First-principles data

Formula	Symmetry	System	Functional	Shortest interatomic distance to Mo in the bulk crystal [angstrom]	q_Löwdin(Mo), bulk [e]
Zr	P63/mmc	Mo on Zr's site at the prismatic ⟨a⟩ edge dislocation, Burgers vector 1/3⟨11-20⟩, line along [0001], glide plane (1-100), one defect per 10.2 Å of line	DFT (PBEsol)	2.86	0.08